Compound  Space group  Theory  Position of the reflectivity dip [nm]  Reflectance at the dip minimum [%]
Ca1 Y4 Zn5  P4/mmm  r²SCAN  430  48
Ba1 Ga2 Zn2  I4/mmm  r²SCAN  680  42
Ga2 Ni3 Y1  P6/mmm  r²SCAN  720  61
ordered SrCu2As1.5P0.5  P-4m2  r²SCAN  560  25
Au1 Ru5 Sc6  Immm  r²SCAN  460  38
Mg1 Pd3 Sc4  P4/mmm  r²SCAN  420  31
Li2 Tl1 Y1  Fm-3m  r²SCAN  580  44
Cu2 Ge1 Se1 Te2  Cmc2_1  r2SCAN+rVV10  490  30
Ag4In3  I4/mmm  r²SCAN  520  74
Ir5 Mo1  P-62m  r²SCAN  400  63
Ga1 Ge3 La2 Zn4  P-4m2  r²SCAN  410  55
MgRh3Zn2  P4/mmm  r²SCAN  580  46